Sr$_2$AlO$_4$ (I4/mmm), (001) slab, 12.4 Å film by DFT-HSE06 -> work function 4.67 eV
La$_2$AuCu (Pmn2$_1$), (100) slab, 9.3 Å film by HSE12 -> calculated band gap 0.00 eV
Mg$_2$AgGaSe$_4$ (I$\bar{4}$2m) by DFT-HSE06 -> energy of formation -1.00 eV per atom
PtSiS3 (C2/m) by r2SCAN+rVV10 -> mean electron mass 0.56 electron masses
CeCrS$_3$ (Pnma), (010) slab, 7.4 Å film by rVV10 -> density of states within about 0.2 eV of the Fermi level 1.161 states/eV per atom, spin polarisation near the Fermi level 75.07 %, largest spin moment on one atom 2.577 μB
YAlSi$_2$ (P$\bar{3}$m1) by DFT (LDA) -> density of states within about 0.4 eV of the Fermi level 0.310 states/eV per atom
ZrCoSi (P4/nmm), (100) slab, 13.0 Å film by DFT-PBEsol -> surface energy 2.51 J/m²
HfZn$_8$ (I4/mmm), (100) slab, 8.3 Å film by DFT-r2SCAN -> density of states within about 0.2 eV of the Fermi level 0.363 states/eV per atom